Mn₂Si (I4/mmm), (102) slab by r²SCAN → workfunction 4.31 eV